According to r2SCAN+rVV10, a gain peak (mostly the O-H stretch of weakly hydrogen-bonded OH bonded to Si; the higher in wavenumber of 2 such) in the infrared difference spectrum (after less before, reacting groups only, field normal to the surface, 20 cm-1 line width) of the step La-O-H* + HfCl4 → La-O-HfCl3* + HCl (earlier: LaCp3 binds at O-H and loses Cp as CpH, then H2O replaces the grafted group's Cp with OH, releasing CpH (twice)) on OH-terminated α-cristobalite SiO2(101) with 4.9 single Si-OH groups per nm² (slab model with a cell area of 1.6 nm²) (remark: not checked against measurements; other bonds also changed, which the equation doesn't show; the product may have lower forms) has an IR intensity gained per cell (single-line equivalent at equal height) of 22 km/mol.